monoclinic ZrO2, space group P21/c, with Sc on 12.5% and Nb on 12.5% of cation sites, stress-free, one quasi-random Zr24Sc4Nb4O64 cell by LDA → mean static relative permittivity at constant strain 20.8, ε_min^S (static, smallest principal value) 16.7, intermediate principal value of the clamped static dielectric tensor 21.8, greatest principal value of the static relative permittivity tensor at zero strain change 23.8
clean TiN(100) versus amorphous SiO2 with a surface OH density of 4.1 per nm², initial uptake of WF6 after the inhibitor (dimethylamino)trimethylsilane (100 Pa; a full layer wherever it stays), precursor at 10 Pa by transition-state theory on optB88-vdW//r2SCAN+rVV10 (no better than guessing on published processes) (remark: r2SCAN+rVV10 missed its lab check on sticking probabilities; first steps on ideal surfaces, not a film's selectivity; one patch of a glass that a learned potential made; the limits are for a further step that takes 1 s or no time; the slab has a lower form; this approach missed its lab check on selectivity) → lower limit of lg(r_TiN(100)/r_SiO2) at 250 °C 11.3, upper bound of the log10 uptake-rate ratio of TiN(100) to SiO2 at 250 °C 17.0
monoclinic HfO2 (P2_1/c, monoclinic), Li_i defect, charge +1, atom: Hf with 7 O at 2.10 to 2.22 Å and 1 Li at 2.60 Å, 2.6 Å from the defect by HSE06 ΔSCF on r2SCAN geometries (remark: such values missed their lab check, which had only other elements; the frozen core may make Hf's shifts 10 to 20% too large) → Hf 4f BE shift vs. pristine crystal 0.26 eV
bare Mo(110), reaction [S]* + MoO2Cl2 → Cl* + [S]MoO2Cl* at a full inhibitor layer of hexanethiol (bound by HexSH → C6H13* + S* + ½ H2; 2.6 per nm²), 1.54 nm² cell, gas at 10 Pa by transition-state theory on optB88-vdW//r2SCAN+rVV10 (remark: not checked against measurements; from a constrained structure, not a true saddle; with estimated vibrations) → log10[k(400 °C)/s⁻¹] for the adsorbed precursor state reacting 10.0
free-standing wurtzite (P6_3mc) ZnO(11-20) slab with 10 cation layers, with 1 H2O taken up on each face per 29 Å² cell by one-shot HSE06 on r2SCAN+rVV10 orbitals and geometries (remark: not checked against measurements; sensitive to the arrangement of H) → IE shift vs. bare film (from bulk E_v, avg. of both faces) 0.09 eV
SiC (P6_3mc, hexagonal), arsenic replacing silicon at the carbon-core 90° Shockley partial basal dislocation, 4H polytype, Burgers vector 1/3⟨1-100⟩, line along ⟨11-20⟩, glide plane (0001), core structure: glide set, with the double-period reconstruction, one defect per 12.3 Å of line by dielectric-dependent r2SCAN hybrid on r2SCAN geometries (remark: the same calculation in r2SCAN missed its lab check in Si) → dislocation binding energy of the defect with charge +1, positive if attractive 0.28 eV
Ir (Fm-3m, cubic), (132) surface, unreconstructed, vicinal to (111) by PBEsol (remark: not checked against measurements) → surface energy σ 3.33 J m⁻²
polar orthorhombic phase (Pca21) of bulk Hf0.5Zr0.5O2, ordered alloy, at -2% biaxial strain in its (001) plane by r2SCAN+rVV10 (remark: not checked against measurements) → spontaneous polarization normal to (001) (counted from cubic fluorite) 60.9 μC/cm²